Calculated properties

Calculations on a two-dimensional structure of tantalum disulfide (180°-twisted bilayer with S in the hollow position) with rev-vdW-DF2 yield a work function of 6.14 eV. With LDA, we obtain for a two-dimensional structure of niobium disulfide (bilayer, 0° twist, S over deeper-lying S) a work function of 5.65 eV. With LDA, we obtain for a two-dimensional structure of PbGeSe₂Te (2L, parallel, top-layer Se over bottom-layer Pb) (remark: doubtful) a work function of 5.95 eV. With PBE, we obtain for a sheet of HfSeTe (two layers, turned 180°, Te over Te) (remark: doubtful) a work function of 4.81 eV. Calculations on a two-dimensional structure of HfSTe (bilayer, one layer rotated by 180°, S directly above S) with PBE+D3(BJ) (remark: doubtful) yield a work function of 4.66 eV. With LDA, we obtain for a two-dimensional structure of carbon (remark: doubtful) a work function of 4.48 eV. With LDA, we obtain for a two-dimensional structure of titanium diselenide a work function of 5.57 eV. With PBEsol, we obtain for a sheet of GeBiSbS4 (two layers, parallel, S over S) (remark: doubtful) a work function of 5.92 eV.